compound  space group  case  method  remark  result  experimental value
Co3Si(100) surface  No. 59  4.0 Å thick  r²SCAN  -  electron work function 4.96 eV  -
SrS2  C2/c  P substituting for S, 1 in 16  r²SCAN  -  total magnetic moment per cell 1 μ_B; largest on-site spin moment 0.296 μ_B  -
CdHg5Te6  No. 157  -  Stillinger-Weber (force field)  -  V/N 33.7 Å^3/atom  -
ScBiSb2Se6  No. 8  2D slab, 1L  r2SCAN+rVV10  doubtful  electron affinity χ 4.40 eV  -
MgCrIn5  No. 123  -  GGA-PBEsol  -  density of electronic states g(E) within roughly 0.4 eV on either side of the Fermi level 0.484 states/eV per atom; largest on-site spin moment 3.260 μ_B  -
Sc2InN  No. 166  neutral V_{Sc}, supercell size: 28 atoms  SCAN+rVV10  -  density of electronic states g(E) within roughly 0.4 eV on either side of the Fermi level 0.483 states/eV per atom  -
GST-124 (GeSb2Te4)  No. 160  Tl_{Ge}, 1/4 substitution  r2SCAN+rVV10  -  unit-cell edge length a 4.243 angstrom; unit-cell edge length c 42.88 angstrom; ⟨d⟩ from the doped site to its 3 NNs 3.022 angstrom; change in cell volume per atom 1.003 %  -
strontium hafnium oxide (SrHfO3)  No. 63  Y_{Sr} (8-fold site), 1/8 substitution  GGA-PBEsol  -  energy of substitution 1.36 eV  -
K2S2O5  P21/m  H substituting for O (site 1 of 3), 1 in 20  r2SCAN+D3(BJ)  -  total magnetic moment per cell 1 μ_B; largest on-site spin moment 0.166 μ_B  -
silver(I) tricyanomethanide (AgC4N3)  No. 8  Co_{Ag}, 1/4 substitution  r2SCANh  -  computed largest gap near EF 2.257 eV; computed energy gap between occupied and unoccupied states 2.257 eV; total magnetic moment per cell 2 μ_B; largest on-site spin moment 1.953 μ_B  -
Na2PdH6(111) surface  No. 225  8.3 Å thick  WC  -  electron affinity χ 2.42 eV  -
chalcopyrite zinc germanium diphosphide  No. 122  Pt_{Ge}, 1/8 substitution  rev-vdW-DF2  doubtful: it includes the strain energy of another functional's geometry  energy of substitution 0.84 eV  -
Cs4Rb2SbBi  P-6m2  Sr substituting for Cs (next to 1 Bi, 4 Cs, 3 Rb and 3 Sb), 1 in 16  GGA-PBEsol  -  energy of substitution 0.15 eV  -
K2TaNbO6  No. 107  -  GGA-PBEsol  -  enthalpy of formation -2.67 eV atom⁻¹  -
MnCo2Si  No. 123  -  GAM  -  density of electronic states g(E) within roughly 0.4 eV on either side of the Fermi level 0.505 states/eV per atom; largest on-site spin moment 3.213 μ_B  MnCo2Si (Heusler, Fm-3m): ordered moment 3.57 μB (for Mn)
BaCaCu2Si2  P-3m1  Sb substituting for Si, 1 in 8  HSE06  doubtful  density of electronic states g(E) within roughly 0.4 eV on either side of the Fermi level 0.350 states/eV per atom  -